{"formula": "gas-phase reaction [SnEt2]2 → 2 SnEt2", "xc": "a collision-limit estimate on PBE0-D3(BJ)", "remark": "not checked against measurements", "log10 of an upper bound on the high-pressure rate constant in s⁻¹ (200 °C)": 3.8, "log10 of an upper bound on the high-pressure rate constant in s⁻¹ (300 °C)": 6.4, "log10 of an upper bound on the high-pressure rate constant in s⁻¹ (400 °C)": 8.3}
{"formula": "gas-phase reaction WF4Cl2 → WF3Cl2 + F", "xc": "a collision-limit estimate on PBE0-D3(BJ)", "remark": "not checked against measurements", "log10 of an upper bound on the high-pressure rate constant in s⁻¹ (200 °C)": -27.3, "log10 of an upper bound on the high-pressure rate constant in s⁻¹ (300 °C)": -19.3, "log10 of an upper bound on the high-pressure rate constant in s⁻¹ (400 °C)": -13.7}
{"formula": "gas-phase reaction TaCl4(OMe) → TaCl4 + OMe", "xc": "a collision-limit estimate on r²SCAN-D4//PBE0-D3(BJ)", "remark": "not checked against measurements", "log10 of an upper bound on the high-pressure rate constant in s⁻¹ (200 °C)": -23.0, "log10 of an upper bound on the high-pressure rate constant in s⁻¹ (300 °C)": -15.7, "log10 of an upper bound on the high-pressure rate constant in s⁻¹ (400 °C)": -10.6}
{"formula": "the gas-phase reaction ZnCl(NHEt) → ZnCl + NHEt", "xc": "a collision-limit estimate on ωB97M(2)//PBE0-D3(BJ)", "remark": "not checked against measurements", "log10 of an upper bound on the high-pressure rate constant in s⁻¹ (200 °C)": -17.1, "log10 of an upper bound on the high-pressure rate constant in s⁻¹ (300 °C)": -10.9, "log10 of an upper bound on the high-pressure rate constant in s⁻¹ (400 °C)": -6.6}
{"formula": "the gas-phase reaction Zr(SiCl3)(NMe2)3 → Zr(NMe2)3 + SiCl3", "xc": "a collision-limit estimate on ωB97M(2)//PBE0-D3(BJ)", "remark": "not checked against measurements", "log10 of an upper bound on the high-pressure rate constant in s⁻¹ (200 °C)": -16.7, "log10 of an upper bound on the high-pressure rate constant in s⁻¹ (300 °C)": -10.3, "log10 of an upper bound on the high-pressure rate constant in s⁻¹ (400 °C)": -5.8}
{"formula": "gas-phase reaction BiBr2 → BiBr + Br", "xc": "a collision-limit estimate on CCSD(T)//PBE0-D3(BJ)", "remark": "not checked against measurements; spin-orbit coupling is treated only roughly", "log10 of an upper bound on the high-pressure rate constant in s⁻¹ (200 °C)": -7.4, "log10 of an upper bound on the high-pressure rate constant in s⁻¹ (300 °C)": -3.5, "log10 of an upper bound on the high-pressure rate constant in s⁻¹ (400 °C)": -0.8}
{"formula": "gas-phase reaction [Y(OH)3]2 → 2 Y(OH)3", "xc": "a collision-limit estimate on CCSD(T)//PBE0-D3(BJ)", "remark": "not checked against measurements", "log10 of an upper bound on the high-pressure rate constant in s⁻¹ (200 °C)": -12.2, "log10 of an upper bound on the high-pressure rate constant in s⁻¹ (300 °C)": -6.9, "log10 of an upper bound on the high-pressure rate constant in s⁻¹ (400 °C)": -3.1}
{"formula": "gas-phase reaction BCl(OiPr)2 → BCl(OiPr) + OiPr", "xc": "a collision-limit estimate on ωB97M(2)//PBE0-D3(BJ)", "remark": "not checked against measurements", "log10 of an upper bound on the high-pressure rate constant in s⁻¹ (200 °C)": -42.5, "log10 of an upper bound on the high-pressure rate constant in s⁻¹ (300 °C)": -31.4, "log10 of an upper bound on the high-pressure rate constant in s⁻¹ (400 °C)": -23.7}
{"formula": "gas-phase reaction Zr(nBu)Cl3 → ZrCl3 + nBu", "xc": "a collision-limit estimate on r²SCAN-D4//PBE0-D3(BJ)", "remark": "not checked against measurements", "log10 of an upper bound on the high-pressure rate constant in s⁻¹ (200 °C)": -9.7, "log10 of an upper bound on the high-pressure rate constant in s⁻¹ (300 °C)": -4.6, "log10 of an upper bound on the high-pressure rate constant in s⁻¹ (400 °C)": -1.0}
{"formula": "gas-phase reaction MoO2F2 → MoOF2 + O", "xc": "a collision-limit estimate on CCSD(T)//PBE0-D3(BJ)", "remark": "not checked against measurements", "log10 of an upper bound on the high-pressure rate constant in s⁻¹ (200 °C)": -49.4, "log10 of an upper bound on the high-pressure rate constant in s⁻¹ (300 °C)": -37.6, "log10 of an upper bound on the high-pressure rate constant in s⁻¹ (400 °C)": -29.3}
{"formula": "the gas-phase reaction Ir(iPr-amd)(C2H4)2 → Ir(iPr-amd)(C2H4) + C2H4", "case": "iPr-amd: N,N'-diisopropylacetamidinato", "xc": "a collision-limit estimate on PBE0-D3(BJ)", "remark": "not checked against measurements", "log10 of an upper bound on the high-pressure rate constant in s⁻¹ (200 °C)": -2.5, "log10 of an upper bound on the high-pressure rate constant in s⁻¹ (300 °C)": 1.3, "log10 of an upper bound on the high-pressure rate constant in s⁻¹ (400 °C)": 4.0}
{"formula": "gas-phase reaction ZnCl(NCO) → ZnCl + NCO", "xc": "a collision-limit estimate on ωB97M(2)//PBE0-D3(BJ)", "remark": "not checked against measurements", "log10 of an upper bound on the high-pressure rate constant in s⁻¹ (200 °C)": -29.0, "log10 of an upper bound on the high-pressure rate constant in s⁻¹ (300 °C)": -20.8, "log10 of an upper bound on the high-pressure rate constant in s⁻¹ (400 °C)": -15.1}
{"formula": "the gas-phase reaction BH2(NEtMe) → BH2 + NEtMe", "xc": "a collision-limit estimate on ωB97M(2)//PBE0-D3(BJ)", "remark": "not checked against measurements", "log10 of an upper bound on the high-pressure rate constant in s⁻¹ (200 °C)": -42.2, "log10 of an upper bound on the high-pressure rate constant in s⁻¹ (300 °C)": -31.5, "log10 of an upper bound on the high-pressure rate constant in s⁻¹ (400 °C)": -24.0}
{"formula": "gas-phase reaction GeCl3(Me-amd) → GeCl3 + Me-amd", "case": "Me-amd: N,N'-dimethylacetamidinato", "xc": "a collision-limit estimate on ωB97M-V//PBE0-D3(BJ)", "remark": "not checked against measurements; unsure, as CCSD(T) disagrees", "log10 of an upper bound on the high-pressure rate constant in s⁻¹ (200 °C)": -15.0, "log10 of an upper bound on the high-pressure rate constant in s⁻¹ (300 °C)": -8.9, "log10 of an upper bound on the high-pressure rate constant in s⁻¹ (400 °C)": -4.6}
{"formula": "gas-phase reaction GaCl2(NH2) → GaCl(NH2) + Cl", "xc": "a collision-limit estimate on ωB97M(2)//PBE0-D3(BJ)", "remark": "not checked against measurements", "log10 of an upper bound on the high-pressure rate constant in s⁻¹ (200 °C)": -29.6, "log10 of an upper bound on the high-pressure rate constant in s⁻¹ (300 °C)": -21.4, "log10 of an upper bound on the high-pressure rate constant in s⁻¹ (400 °C)": -15.7}
{"formula": "gas-phase reaction Ru(PhEt)(tBu-dad) → Ru(PhEt) + tBu-dad", "case": "PhEt: ethylbenzene, tBu-dad: 1,4-di-tert-butyl-1,4-diazabutadiene", "xc": "a collision-limit estimate on PBE0-D3(BJ)", "remark": "not checked against measurements; the functionals disagree widely", "log10 of an upper bound on the high-pressure rate constant in s⁻¹ (200 °C)": -14.5, "log10 of an upper bound on the high-pressure rate constant in s⁻¹ (300 °C)": -8.2, "log10 of an upper bound on the high-pressure rate constant in s⁻¹ (400 °C)": -3.7}